Simulation summary

uncharged aqueous species [Sn(C2H3O2)(OH)3(H2O)2], distorted octahedral, singlet, ligand bound by 1 carboxyl O; ligand, in any protonation state: acetate; B3LYP-D4/C-PCM with no outer waters; bond length from Sn to the ligand's carboxyl O: 2.112 Å; bond length from Sn to hydroxide: 2.021 Å; shortest bond length from Sn to water: 2.204 Å; longest bond length from Sn to water: 2.279 Å
uncharged aqueous species [Sn(C2H4NO2)(OH)3(H2O)], distorted octahedral, singlet, ligand bound by 1 amine N and 1 carboxyl O; ligand, in any protonation state: glycinate; B3LYP-D4/C-PCM with no outer waters; bond length from Sn to the ligand's carboxyl O: 2.133 Å; bond length from Sn to the ligand's amine N: 2.237 Å; shortest bond length from Sn to hydroxide: 2.016 Å; longest bond length from Sn to hydroxide: 2.024 Å; bond length from Sn to water: 2.323 Å